Simulation summary

With r2SCAN, we obtain for the scandium rhodium cobalt silicide ScRhCoSi2 (I-4m2, #119) an a-axis lattice constant of 3.861 angstrom and a unit-cell edge length c of 9.710 angstrom.
With PBEsol, we obtain for BiAs3Se6 (P2_1/m, #11) an a-axis lattice constant of 11.62 angstrom, a unit cell dimension b of 3.832 angstrom, a unit-cell edge length c of 11.79 angstrom, a density of 6.101 g/cm³, a nearest-neighbor distance averaged over all atoms of 2.574 angstrom and a ∠(a, c) of the conventional cell of 109.6 degrees.
Calculations on CaSb (R3m) with r2SCAN yield an a-axis lattice constant of 4.885 angstrom and a unit-cell edge length c of 19.21 angstrom.
With r2SCAN, we obtain for Pd substituting for Au in lithium gold phosphide LiAuP2 (Cc, #9) (1 in every 10 substituted) an a-axis lattice constant of 6.524 angstrom, a unit cell dimension b of 9.506 angstrom, a unit-cell edge length c of 5.430 angstrom, a doped-site bond distance d_avg, averaged over the 2 nearest neighbours of 2.340 angstrom and a relative variation of the volume per atom of -1.269 %.